Computed values

TaHfSSe3 in P3m1, no. 156, F incorporated on the S sublattice (FS), 1 in 4 by r2SCAN+D3(BJ) -> energy of substitution -1.45 eV
barium lanthanum ruthenium germanide BaLaRu2Ge2 in P4mm, no. 99, Pt incorporated on the Ru sublattice (PtRu), 1 in 8 by DFT (PBEsol) -> energy of substitution -0.83 eV
Hf-Cu-Zn compound HfCu4Zn4 in I4/mmm, no. 139, Ga incorporated on the Zn sublattice (GaZn), 1 in 12 by r2SCAN+SOC (remark: doubtful: it includes the strain energy of another functional's geometry) -> energy of substitution -0.09 eV
hafnium tin sulfide HfSn2S6 in P-3m1, no. 164, Br incorporated on the S sublattice (BrS) (site 1 of 3), 1 in 24 by HSE06+D3(BJ) (remark: doubtful: it includes the strain energy of another functional's geometry) -> energy of substitution 0.45 eV
Ag2CO3 in P21/m, Be substituting for C, 1 in 6 by BEEF-vdW (remark: doubtful: it includes the strain energy of another functional's geometry) -> energy of substitution -0.13 eV
VRu2Ga in Fm-3m, Fe substituting for Ru, 1 in 16 by r2SCAN+rVV10 -> energy of substitution 1.03 eV
sodium chromium fluoride NaCrF6 in Fm-3m, no. 225, Ca incorporated on the Na sublattice (CaNa), 1 in 4 by DFT (PBEsol) -> energy of substitution -4.85 eV
La2Au4AgGa3 in C222, Li substituting for Au (site 2 of 3), 1 in 12 by MACE-MPA-0 (machine-learned potential) -> energy of substitution 0.29 eV
Cd7Se3Te4 in R3m, S substituting for Te (site 1 of 4), 1 in 12 by SevenNet-l3i5 (machine-learned potential) -> energy of substitution -0.28 eV
HfZrCu2Sn4 in P4mm, Sc substituting for Zr, 1 in 4 by DFT (PBEsol) -> energy of substitution -0.12 eV
carborundum in P3m1, no. 156, W incorporated on the Si sublattice (WSi) (site 1 of 5), 1 in 20 by MACE-MPA-0 (machine-learned potential) -> energy of substitution 3.34 eV
gamma′-AlCu3, Au incorporated on the Al sublattice (AuAl), 1 in 8 by r2SCAN+SOC (remark: doubtful: it includes the strain energy of another functional's geometry) -> energy of substitution 0.76 eV
Co-Ga compound Co5Ga3 in Cmmm, no. 65, Cd incorporated on the Ga sublattice (CdGa) (8-fold site), 1 in 12 by DFT (PBEsol) -> energy of substitution 1.83 eV
Cu2Ba2SSe2 in C2/m, no. 12, Mg incorporated on the Cu sublattice (MgCu), 1 in 8 by HSE06 hybrid DFT (remark: doubtful: it includes the strain energy of another functional's geometry) -> energy of substitution -0.17 eV
Ti3WGe4Si4 in P2, Ta substituting for Ti (next to 6 Ge, 4 Si, 2 Ti and 2 W), 1 in 6 by PET-OMat-S (machine-learned potential) -> energy of substitution 0.53 eV
Co5B2P in Fmmm, Ru substituting for Co (4-fold site), 1 in 20 by HSE06 hybrid DFT (remark: doubtful: it includes the strain energy of another functional's geometry) -> energy of substitution 0.51 eV
Ti-Ta-Co-Cu compound TiTaCo3Cu in R3m, no. 160, Sc incorporated on the Ti sublattice (ScTi), 1 in 4 by BEEF-vdW (remark: doubtful: it includes the strain energy of another functional's geometry) -> energy of substitution -0.02 eV
titanium aluminum carbide Ti3AlC in R-3m, no. 166, Bi incorporated on the Ti sublattice (BiTi), 1 in 21 by r2SCAN meta-GGA -> energy of substitution 5.33 eV
titanium vanadium chloride TiVCl6 in C2/m, no. 12, Cd incorporated on the vanadium sublattice (Cd_{V}), 1 in 4 by PET-OMat-S (machine-learned potential) (remark: doubtful: it includes the strain energy of another functional's geometry) -> energy of substitution 1.01 eV
Ta-Co-Cu-Al compound TaCoCuAl in P4mm, no. 99, Ir incorporated on the Co sublattice (IrCo), 1 in 8 by r2SCAN+rVV10 -> energy of substitution -0.98 eV
bismuth tin oxide Bi12SnO20 in I23, no. 197, S incorporated on the O sublattice (SO) (3-fold site), 1 in 20 by DFT (PBEsol) -> energy of substitution 1.79 eV
YB4 in P4/mbm, Te substituting for B (site 2 of 3), 1 in 32 by PET-OMAD-S (machine-learned potential) -> energy of substitution 4.81 eV
silver aluminium diselenide in P4_2/m, no. 84, Si incorporated on the Al sublattice (SiAl), 1 in 8 by r2SCAN meta-GGA -> energy of substitution 2.91 eV
thortveitite-type scandium pyrosilicate, vanadium incorporated on the Si sublattice, 1 in 8 by r2SCAN meta-GGA -> energy of substitution 1.78 eV